Calculated properties

DFT (PBE) predicts that ordered Hf0.5Zr0.5N (P-6m2) (P-6m2 ordered phase, 50% dissimilar pairs) has an E_rel (reference: P-6m2 ordering, 17% unlike pairs) of -1.624 meV atom⁻¹.